Calculated properties

gaseous trimethyl(methylcyclopentadienyl)platinum (Pt(MeCp)Me3), C atom (bonded to 3 H and C), isolated molecule by PBEsol ΔSCF on r2SCAN+rVV10 geometries (remark: its lab check passed, but lacked some of these elements) => E_B(C 1s) (E_vac = 0, calibrated to one experimental line) 290.80 eV, XPS chemical shift of C 1s vs. C bonded to 4 H in CH4(g) -0.04 eV
gaseous triethoxoaluminium (Al(OEt)3), C atom (bonded to 2 H, O and C; one of 3 alike), isolated molecule by HSE06 ΔSCF on r2SCAN+rVV10 geometries (remark: its lab check passed, but lacked some of these elements) => E_B(C 1s) (E_vac = 0, calibrated to one experimental line) 292.07 eV, XPS chemical shift of C 1s vs. C bonded to 4 H in CH4(g) 1.23 eV
clean (111) surface of rhodium, C atom (bonded to N and 2 C, and to Rh of the surface; one of 2 alike) of intact adsorbed benzotriazole, coverage 1.01 per nm² by PBEsol ΔSCF on r2SCAN+rVV10 geometries (remark: its lab check passed, but had no case like this) => C 1s XPS peak position on a Fermi-referenced binding-energy scale calibrated with one measured line 285.46 eV
(2×1)-reconstructed Si(100) surface with one Si–OH and one Si–H per dimer, all Si–OH on the same side of the row, C atom (in C5H9N2, which has no bond to the surface; bonded to H and 2 N) of reacted 1,3-dimethylimidazol-2-ylidene (turned into C5H9N2 (with H from the slab, with no bond to the surface)), coverage 0.85 per nm² by PBEsol ΔSCF on r2SCAN+rVV10 geometries (remark: other products may be lower; less sure, as electrons probably drifted into a level that the hole pulls down) => C 1s BE (vs. E_vac of the adsorbate-free surface, one-point calibration to experiment) 291.87 eV
bare alpha-Al2O3 (0001), C atom (bonded to 3 H and Al, and to Al of the surface; one of 2 alike) of intact adsorbed AlMe2(OiPr), coverage 0.73 per nm² by r2SCAN ΔSCF on r2SCAN+rVV10 geometries (remark: its lab check passed, but had no case like this; at best metastable, as a reacted form is lower) => C 1s BE (vs. E_vac of the adsorbate-free surface, one-point calibration to experiment) 289.51 eV
bare NiSi(010), in the setting Pnma, whose b is the shortest axis, C atom (bonded to 2 F and C, and to Si of the surface; one of 2 alike) of intact adsorbed hexafluorobutadiene, coverage 0.89 per nm² by RPBE ΔSCF on r2SCAN+rVV10 geometries (remark: its lab check passed, but had no case like this; the thin slab distorts; the surface is metastable, as it has a lower form; at best metastable, as a reacted form is lower) => C 1s XPS peak position on a Fermi-referenced binding-energy scale calibrated with one measured line 288.16 eV
gaseous tetrakis(tert-butoxo)titanium (Ti(OtBu)4), C atom (bonded to O and 3 C; one of 4 alike), isolated molecule by PBEsol ΔSCF on r2SCAN+rVV10 geometries => E_B(C 1s) (E_vac = 0, calibrated to one experimental line) 291.82 eV, XPS chemical shift of C 1s vs. C bonded to 4 H in CH4(g) 0.98 eV
clean (110) surface of molybdenum, C atom (bonded to H, 2 C and Co, and to 2 Mo of the surface) of intact adsorbed CoCp2, coverage 0.89 per nm² by RPBE ΔSCF on r2SCAN+rVV10 geometries (remark: its lab check passed, but had no case like this; partly dissociated, with a bond stretched by over 18%) => C 1s XPS peak position on a Fermi-referenced binding-energy scale calibrated with one measured line 284.88 eV
Ir(111)-(2×2) with 0.25 ML of O in fcc sites, C atom (in C4H12NSi; bonded to 3 H and Si; one of 2 alike) of reacted SiMe3(NMe2) (split into C4H12NSi (on Ir and O) and CH3 (on O)), coverage 0.98 per nm² by r2SCAN ΔSCF on r2SCAN+rVV10 geometries (remark: its lab check passed, but had no case like this; other products may be lower; the hole is probably overscreened in this small cell) => C 1s XPS peak position on a Fermi-referenced binding-energy scale calibrated with one measured line 284.18 eV
bare Ru(0001), C atom (in C2H5Zn; bonded to 2 H, C and Zn) of the adsorbed product of the step ZnEt2 → ZnEt* + Et*, coverage 0.99 per nm² by RPBE ΔSCF on r2SCAN+rVV10 geometries (remark: its lab check passed, but had no case like this; the product may have lower forms; a charge-transfer final state, so the main line may lie higher) => C 1s XPS peak position on a Fermi-referenced binding-energy scale calibrated with one measured line 283.06 eV
OH-terminated amorphous SiO2 (4.1 OH nm⁻²), C atom (in a molecule with no bond to the surface; bonded to H, O and C) of intact adsorbed MeCHO, coverage 0.69 per nm² by PBEsol ΔSCF on r2SCAN+rVV10 geometries (remark: its lab check passed, but had no case like this; one small patch, and a learned potential made the glass; the surface is metastable, as it has a lower form; at best metastable, as a reacted form is lower; less sure, as electrons probably drifted into a level that the hole pulls down) => C 1s BE (vs. E_vac of the adsorbate-free surface, one-point calibration to experiment) 294.28 eV
gaseous tetrakis(ethylmethylamido)tin (Sn(NEtMe)4), C atom (bonded to 2 H, N and C; one of 4 alike), isolated molecule by PBEsol ΔSCF on r2SCAN+rVV10 geometries => E_B(C 1s) (E_vac = 0, calibrated to one experimental line) 290.80 eV, XPS chemical shift of C 1s vs. C bonded to 4 H in CH4(g) -0.04 eV
gaseous tris(dimethylamido)(isopropyl)tin (Sn(iPr)(NMe2)3), C atom (bonded to 3 H and C; one of 2 alike), isolated molecule by RPBE ΔSCF on r2SCAN+rVV10 geometries => E_B(C 1s) (E_vac = 0, calibrated to one experimental line) 290.38 eV, XPS chemical shift of C 1s vs. C bonded to 4 H in CH4(g) -0.46 eV
hydroxylated cubic bixbyite Y2O3(111) (3.1 bridging OH/nm²), C atom (in C2H5S; bonded to 3 H and C) of the adsorbed product of the step OH* + EtSH → SEt* + H2O, coverage 0.52 per nm² by HSE06 ΔSCF on r2SCAN+rVV10 geometries (remark: its lab check passed, but had no case like this; the product may have lower forms) => C 1s BE (vs. E_vac of the adsorbate-free surface, one-point calibration to experiment) 289.42 eV
clean RuAl(110), C atom (in C2H6Al; bonded to 3 H and Al) of reacted AlHMe2 (split into C2H6Al (on Ru) and H (on Ru)), coverage 1.00 per nm² by RPBE ΔSCF on r2SCAN+rVV10 geometries (remark: its lab check passed, but had no case like this; other products may be lower) => C 1s XPS peak position on a Fermi-referenced binding-energy scale calibrated with one measured line 283.54 eV
amine-functionalized monoclinic HfO2(001) bearing 3.8 bridging NH2 and 3.8 bridging OH groups per square nanometer, C atom (bonded to 2 H, C and S) of intact adsorbed EtSH, coverage 0.95 per nm² by r2SCAN ΔSCF on r2SCAN+rVV10 geometries (remark: its lab check passed, but had no case like this; the surface is metastable, as it has a lower form) => C 1s BE (vs. E_vac of the adsorbate-free surface, one-point calibration to experiment) 290.67 eV